* gaseous Co(CO)2(NO)(PH3), name: dicarbonyl(nitrosyl)(phosphine)cobalt: CCSD(T)//ωB97X-D3(BJ) (remark: not checked against measurements; a large triples correction) adiabatic IP 7.68 eV
* gaseous Ni(OH)(iPr-amd), name: (N,N'-diisopropylacetamidinato)(hydroxo)nickel: r2SCAN-D4//ωB97X-D3(BJ) (remark: not checked against measurements; a ground state's spin is unsure) adiabatic IP 7.00 eV
* gaseous Al(NMe2)3, name: tris(dimethylamido)aluminium: CCSD(T)//ωB97X-D3(BJ) (remark: not checked against measurements) adiabatic IP 7.61 eV